Computed values

Pt2Ni5 [C2/m], (100) surface, 7.9 Å film | DFT (r2SCAN) | net moment 0.75 μB per atom
cubic NbMnRuGa [F-43m] | DFT (PBEsol) | net moment 0.23 μB per atom
tetragonal RbMnP [P4/nmm], (100) slab, film 13.4 angstroms in thickness | DFT (r2SCAN) (remark: doubtful) | net moment 0.91 μB per atom
CoAl5 [P-3m1], (10-10) surface, 12.1 Å film | hybrid DFT (HSE06) | net moment 0.19 μB per atom
YNiO3 [Pnma], (100) surface, 8.2 Å film | DFT (r2SCAN) | net moment 0.20 μB per atom
MgVN2 [R-3m] | DFT (r2SCAN) | net moment 0.24 μB per atom
Rh2CoAl [Fm-3m], (110) surface, 8.3 Å film | DFT (LDA) | net moment 0.73 μB per atom
cubic RhCoZnSn [F-43m], (110) slab, film 8.6 angstroms in thickness | MS-B86bl | net moment 0.33 μB per atom
MnPd2Sn [Fm-3m], (110) surface, 8.9 Å film | DFT (r2SCAN) | net moment 1.15 μB per atom
GdFe2B2 [I4/mmm] | DFT (PBEsol) | net moment 1.63 μB per atom
tetragonal FeCo5Al4 [P4/mmm], (110) slab, film 4.0 angstroms in thickness | DFT (r2SCAN) | net moment 0.99 μB per atom
tetragonal NpOSe [P4/nmm], (100) slab, film 5.7 angstroms in thickness | SOGGA | net moment 1.00 μB per atom
ScMnSi, (100) film, about 8 Å thick (on the ordered crystal's own axes), with Fe for the outermost Mn | DFT (PBEsol) | net moment 0.62 μB per atom
monoclinic Ba2NiB2O6 [C2/m], (010) slab, film 7.9 angstroms in thickness | hybrid DFT (HSE06) | net moment 0.18 μB per atom
Hf2MnRh, (110) film, about 9 Å thick | DFT (r2SCAN) | net moment 0.36 μB per atom
tetragonal FeCo4Ni4 [I4/mmm], (001) slab, film 6.9 angstroms in thickness | DFT (r2SCAN) | net moment 1.49 μB per atom
tetragonal CoNiCu [P4/nmm], (100) slab, film 6.2 angstroms in thickness | DFT (LDA) | net moment 0.75 μB per atom
tetragonal FePt4 [I4/m] | hybrid DFT (HSE06) | net moment 1.04 μB per atom
RhCu5, (010) surface slab, about 7 Å thick, with nickel in place of the outermost copper | DFT (r2SCAN) | net moment 0.49 μB per atom
MoRu2Al, (110) surface slab, about 8 Å thick, with cobalt in place of the outermost ruthenium | hybrid DFT (HSE06) | net moment 0.36 μB per atom
tetragonal Fe13CoIr2 [P4/mmm] | PBEsol+SOC | net moment 2.26 μB per atom
L10 CoNi, (110) slab, film 8.6 angstroms in thickness | r2SCAN+SOC | net moment 1.33 μB per atom
hexagonal WCo5 [P-62m] | DFT (r2SCAN) | net moment 1.06 μB per atom
MnPd5 [C2/m] | PBEsol+SOC (remark: not the ground state) | net moment 0.80 μB per atom